Calculations on Sr on Hf's site next to Ta on Hf's site in monoclinic HfO2 (P21/c) (charge 0, spin 1/2, about C1 symmetry, nucleus: Hf with 7 O at 2.03 to 2.23 Å, 3.09 Å from the atom with the most spin) with DD-PBE0 on HSE06 geometries yield a net spin within the atom's Voronoi cell of -0.004 electrons.